Simulation summary

At the r2SCAN+rVV10 level, C18H28N4O8 in No. 2 shows a formation enthalpy of -0.4 eV/atom. At the r2SCAN+rVV10 level, C14H13NO4S in No. 4 shows a formation enthalpy of -0.2 eV/atom. At the r2SCAN level, BaBi15Ti12O48 in P1 shows a formation enthalpy of -2.3 eV/atom. At the r2SCAN level, Mn2Ni5Sn in No. 55 shows a formation enthalpy of -0.2 eV/atom. According to r2SCAN+U, Ba2NpMoO6 in No. 12 has a formation enthalpy of -3.1 eV/atom. According to r2SCAN+rVV10, Fr5AuO2Te in No. 123 has a formation enthalpy of -1.1 eV/atom. At the r2SCAN level, NiPd2Zn9 in No. 2 shows a formation enthalpy of -0.2 eV/atom. At the r2SCAN+rVV10 level, AgGa2Te4 in No. 111 shows a formation enthalpy of -0.3 eV/atom. At the r2SCAN level, ScHfPtZn in No. 216 shows a formation enthalpy of -0.7 eV/atom. At the r2SCAN level, Rb2Ca2NpO6 in No. 12 shows a formation enthalpy of -2.9 eV/atom. According to r2SCAN, TiVMo4 in No. 12 has a formation enthalpy of -0.1 eV/atom. According to r2SCAN, Mg2NbB6 in P6/mmm has a formation enthalpy of -0.4 eV/atom. At the r2SCAN level, ScPtGe in No. 189 shows a formation enthalpy of -1.1 eV/atom. According to r2SCAN, SrScMg2In4 in No. 166 has a formation enthalpy of -0.4 eV/atom. According to r2SCAN+rVV10, Ag5PuBr12 in C2/m has a formation enthalpy of -0.7 eV/atom. According to r2SCAN, PdCuSn2 in No. 164 has a formation enthalpy of -0.2 eV/atom. According to r2SCAN, Y3Cu4Au2 in No. 12 has a formation enthalpy of -0.5 eV/atom. According to r2SCAN+rVV10, ordered Sn0.5Ge0.5S in No. 6 has a formation enthalpy of -0.4 eV/atom. At the r2SCAN level, CsNaThF6 in No. 147 shows a formation enthalpy of -3.9 eV/atom. According to r2SCAN+rVV10, Cs3KAg2As2 in Pm has a formation enthalpy of -0.5 eV/atom. According to r2SCAN, SrAlGe in No. 187 has a formation enthalpy of -0.6 eV/atom. At the r2SCAN level, BaSr2RhIn in No. 123 shows a formation enthalpy of -0.3 eV/atom. At the r2SCAN+rVV10 level, K2ZrSnTe4 in No. 10 shows a formation enthalpy of -1.0 eV/atom. According to r2SCAN, NaNpN2 in No. 12 has a formation enthalpy of -1.2 eV/atom. According to r2SCAN+rVV10, Fr3AuS2 in R-3c has a formation enthalpy of -1.1 eV/atom. According to r2SCAN+rVV10, RbHgTe in Imm2 has a formation enthalpy of -0.7 eV/atom. According to r2SCAN+U, Sr2FeTaO6 in No. 225 has a formation enthalpy of -3.0 eV/atom. According to r2SCAN, BaLa2IrO6(O2) in No. 10 has a formation enthalpy of -2.4 eV/atom. At the r2SCAN level, ScCoIrGa in F-43m shows a formation enthalpy of -0.6 eV/atom. At the r2SCAN+rVV10 level, SrSe2 in C2/c shows a formation enthalpy of -1.6 eV/atom. At the r2SCAN level, Ti3Ni2Si4 in No. 12 shows a formation enthalpy of -0.7 eV/atom. According to r2SCAN+rVV10, NaIn3Cl4 in No. 31 has a formation enthalpy of -1.2 eV/atom.